Calculated properties

amorphous SiO2 with 4.1 OH/nm², reaction [C6H4N3]* + Hf(NMe2)4 → NMe2* + [C6H4N3]Hf(NMe2)3 (Hf(NMe2)4 = tetrakis(dimethylamido)hafnium) at a full inhibitor layer of benzotriazole (bound by benzotriazole + OH* → C6H4N3* + H2O; 2.1 per nm²), less one molecule per cell,, A = 1.45 nm² per cell by optB88-vdW//r²SCAN+rVV10 (remark: not checked against measurements; an unconfirmed saddle; one patch of a glass that a learned potential made; the reference layer relaxed to a lower form; the slab has a lower form) → ΔETS (vs. separated reactants) -0.82 eV, reaction barrier from the adsorbed state 0.34 eV
bare W(110) surface, reaction [O]* + Hf(NMe2)4 → NMe2* + [O]Hf(NMe2)3 (Hf(NMe2)4 = tetrakis(dimethylamido)hafnium) at a full inhibitor layer of butanoic acid (bound by nPrCOOH → C4H7O* + O* + ½ H2; 4.0 per nm²), A = 1.48 nm² per cell by optB88-vdW//r²SCAN+rVV10 (remark: not checked against measurements; from a constrained structure, not a true saddle; the true top may be higher) → ΔETS (vs. separated reactants) 0.96 eV, reaction barrier from the adsorbed state 2.15 eV